1. Al5As4Sb in Cm, S substituting for As (site 2 of 2), 1 in 12: DFT-r2SCAN substitutional energy 0.5 eV
2. Sr3Nb4O12 in Im-3, neutral Sr vacancy, 38-atom cell: r2SCAN+SOC near-Fermi-level density of states (DOS, window half-width ≈ 0.4 eV) 0.153 states/eV per atom
3. LaIr2B2N in I4/mmm, Rh atom occupying an Ir lattice site, on 1 of 10 sublattice sites: DFT-PBEsol near-Fermi-level density of states (DOS, window half-width ≈ 0.4 eV) 0.200 states/eV per atom
4. Sc7As2Te2 in Imm2, neutral Te vacancy (7-fold site), cell size N_atoms = 33: DFT-r2SCAN mean outward relaxation of the nearest neighbours around the defect -0.069 Å, displacement d_max of the most displaced host atom 0.107 Å
5. Zr2N(001) surface in I4_1/amd, 11.9 Å thick: MS1 work function φ 3.2 eV
6. Sc3RuGa2AlZn2 in Amm2: DFT-r2SCAN E_form -0.6 eV/atom
7. Zn8Se3Te5 in Cm, Bi atom occupying a Te lattice site (site 5 of 5), Bi doping level: 10%: DFT-r2SCAN unit-cell parameter a 28.74 Å, cell length b 4.160 Å, c-axis length 7.317 Å, average bond length at the dopant site (4 nearest neighbors) 2.656 Å, per-atom volume change ΔV/V0 0.313 %
8. Zr4SO3H4Br4 in R3m: rMS-RPBEl (remark: doubtful: it includes the strain energy of another functional's geometry) E_form -1.5 eV/atom
9. BeHg3Te4 in Amm2: r2SCAN+D3(BJ) cell volume per atom 31 Å³/atom
10. Pt8Te7Se in R3m: vdW-DF-cx (remark: doubtful: it includes the strain energy of another functional's geometry) mixing enthalpy with respect to R-3m PtTe and R-3m PtSe 2.543 meV per atom
11. KPbIrH6 in P3m1: DFT-HSE06 E_form -0.2 eV/atom
12. KMoPO5Cl(100) surface in P4/nmm, 9.7 Å thick: DFT-PBEsol surface energy σ 0.4 J/m2
13. FeRhCu2 in I-4m2: DFT-r2SCAN E_form 0.0 eV/atom
14. BiSb3Se6(100) surface in P2_1/m, 11.4 Å thick: DFT-r2SCAN electron affinity χ 4.4 eV
15. Rb2Li4SbBi in Pmm2, neutral Li antisite on the Sb site, 32-atom cell, μi = μi(pure element): DFT-r2SCAN (remark: doubtful) defect formation energy 4.2 eV
16. Ca2IrZn6 in P-3m1, (0001) surface, 11.9 Å film: DFT-PBEsol surface energy σ 1.0 J/m2